monoclinic Ta₃PtSi₄ (Pm) (biaxially strained by +1% in the (001) plane) was studied in MACE-MPA-0 (machine-learned potential) (remark: doubtful: it relaxed to a cell whose proportions differ from the given one's by over 8%), where its strain energy per atom equals 1.272 meV per atom and its half-trace of the in-plane stress tensor (compression negative) equals 1.364 GPa. tetragonal ZnO (P4/mmm) (biaxially strained by -2.4% in the (001) plane) was studied in rVV10, where its strain energy per atom equals 27.41 meV per atom and its half-trace of the in-plane stress tensor (compression negative) equals -13.65 GPa. monoclinic YScAlInN₄ (Cm) (+2.4% strain applied along the [001] axis) was studied in GGA-PBE, where its strain energy per atom equals 2.455 meV per atom and its longitudinal stress in uniaxial tension (+) or compression (−) equals 2.768 GPa. tetragonal Y₂VPO₈ (I-4m2) (biaxially strained by -3% in the (001) plane) was studied in DFT-LDA, where its strain energy per atom equals 20.88 meV per atom and its half-trace of the in-plane stress tensor (compression negative) equals -9.731 GPa. Within PBE+D3(BJ), rhombohedral Ga₂TeSe (R3m) (biaxially strained by +2% in the (0001) plane) is found to have a strain energy per atom of 5.570 meV per atom and a half-trace of the in-plane stress tensor (compression negative) of 1.659 GPa. Within PET-OMat-S (machine-learned potential), Ti3CoPd2Ge3 (Amm2) (+2.25% shear strain between [010] and [001]) is found to have a strain energy per atom of 1.433 meV per atom and a shearing stress of 1.357 GPa. argutite (GeO₂) (biaxially strained by +1% in the (001) plane) was studied in GGA-PBEsol, where its strain energy per atom equals 1.859 meV per atom and its half-trace of the in-plane stress tensor (compression negative) equals 3.459 GPa. In2Ga2PSb3 (Amm2) (+0.8% biaxial strain in the (001) plane) was studied in GGA-PBE, where its strain energy per atom equals 0.831 meV per atom and its half-trace of the in-plane stress tensor (compression negative) equals 0.517 GPa. Within GGA-PBEsol, NaBeSb (P63/mmc) (-2.4% biaxial strain in the (0001) plane) is found to have a strain energy per atom of 14.22 meV per atom and a half-trace of the in-plane stress tensor (compression negative) of -4.181 GPa. monoclinic MoP₂ (C2/m) ([010], [001] shear strain component = +3.38%) was studied in MACE-MPA-0 (machine-learned potential), where its strain energy per atom equals 5.167 meV per atom and its shearing stress equals 3.308 GPa. willemite-II Si₃N₄ (biaxially strained by +3% in the (001) plane) was studied in PET-OMat-S+D3(BJ) (machine-learned potential), where its strain energy per atom equals 20.67 meV per atom and its half-trace of the in-plane stress tensor (compression negative) equals 11.16 GPa. Within PET-OMat-S (machine-learned potential), trigonal Cu₂SSe (P3m1) (biaxially strained by +1% in the (0001) plane) is found to have a strain energy per atom of 2.055 meV per atom and a half-trace of the in-plane stress tensor (compression negative) of 1.748 GPa. Within GGA-PBEsol, orthorhombic Mg₂CdZn₃O₆ (Pmmm) (ε_biax = +1.6% in the (001) plane, all other strains zero) is found to have a strain energy per atom of 5.830 meV per atom and a half-trace of the in-plane stress tensor (compression negative) of 5.818 GPa. Within GFN1-xTB (tight binding), rhombohedral Al₂PAs (R3m) (biaxially strained by +2.4% in the (0001) plane) is found to have a strain energy per atom of 10.53 meV per atom and a half-trace of the in-plane stress tensor (compression negative) of 3.140 GPa. tetragonal Pb₂TiSnO₆ (I4mm) (+1% strain applied along the [100] axis) was studied in GGA-PBEsol, where its strain energy per atom equals 0.739 meV per atom and its longitudinal stress in uniaxial tension (+) or compression (−) equals 2.033 GPa. Within PET-OMAD-S (machine-learned potential), rhombohedral ScZnInO₄ (R3m) ([0001], [1-100] shear strain component = +3%) is found to have a strain energy per atom of 1.807 meV per atom and a shearing stress of 1.527 GPa.